Within r2SCAN+rVV10, Li3Cu3P2Se8 (I-43m) is found to have a modulus of rigidity (G) of 18 GPa and an E of 48 GPa. Within r2SCAN+rVV10, a (100) slab of SmRhO$_3$ (P2$_1$/m) (remark: about 1.7 eV less on a face of like energy; 4f levels left out) is found to have a semilocal IP of 4.73 eV and a CBM depth below vacuum (semi-local functional) of 3.69 eV.